Compound, Symmetry, Case, Theory, Remark, Result, measured
β-MoGe2, I4/mmm, "Ag substituting for Ge, 1 in 18", rVV10, -, density of states within about 0.4 eV of the Fermi level 0.384 states/eV per atom, -
CaMg₃Mo₄O₁₆, C2, -, HSE06, doubtful: it includes the strain energy of another functional's geometry, energy of mixing from MgMoO4 and CaMoO4 in the P2/c structure 26.15 meV/atom, -
NiIn₂Te₄, I4̄, "Pt replacing Ni (Pt_Ni), sublattice concentration 1/5", mBEEF, -, density of states within about 0.4 eV of the Fermi level 0.716 states/eV per atom, -
Cd₂Zn₅S₆Se, R3m, "neutral Zn-on-Cd antisite (Zn_Cd) (next to 4 S), vs. pure elements, 42 atoms/cell", PBEsol, -, formation energy -0.5 eV, -
wurtzite CdS, P63mc, "Cu substituting for Cd, 1 in 18", r2SCAN, -, lattice constant a 4.129 Å; lattice constant c 6.746 Å; mean distance from the doped site to its 4 nearest neighbours 2.323 Å; change in volume per atom -1.948 %, -
hcp Mg, -, "neutral monovacancy (V_Mg), vs. pure elements, 36 atoms/cell", PBEsol, doubtful, formation energy 0.9 eV, "Mg (hcp, P63/mmc): vacancy formation energy = 0.79 eV (one of two values listed)"
InGa5TeSe2S3, Cm, -, r2SCAN+D3(BJ), -, hole mass (harmonic mean over directions) 0.391 m_e; energy of mixing from InGa5TeSe5 and InGa5TeS5 in the Cm structure 4.252 meV/atom, -
CsMo₃S₃(0001), P6₃/m, 8.8 Å thick film, HSE06, -, theoretical band gap 0.2 eV, -
TaMoSe₄, -, 2D sheet, HSE06, -, theoretical widest gap near the Fermi level 1.109 eV; theoretical gap between filled and empty levels 0.580 eV, -
Gd2Pd2In, P4/mbm, "(100) surface, 3.8 Å film", PBEsol+SOC, -, surface energy 1.3 J/m2, -
Ba₂RhNi₂(101̄0), R3̄m, 3.7 Å thick film, HSE06, doubtful: it includes the strain energy of another functional's geometry, surface energy 0.5 J/m2, -
Pd₂AuCu₃(110), P4/mmm, 6.4 Å thick film, PBEsol, -, theoretical band gap 0.0 eV, -
NaBTiO₄(100), I4̄, 12.3 Å thick film, HISS, doubtful: it includes the strain energy of another functional's geometry, surface energy 2.0 J/m2, -
InGa₅P₃As₃, P3m1, "neutral Ga vacancy (V_Ga) (site 5 of 5), vs. pure elements, 36 atoms/cell", r2SCAN, doubtful, formation energy 3.8 eV, -
Sc2Ga3AlN6, C2/m, "P substituting for N (next to 2 Al, 1 Ga and 3 Sc), 1 in 18", HSE06, doubtful: it includes the strain energy of another functional's geometry, substitution energy 3.9 eV, -
Sr2Ag6Sn, -, "(10-10) film, about 10 Å thick (on the ordered crystal's own axes), with Li for the outermost Ag", PBEsol, -, work function 2.5 eV, -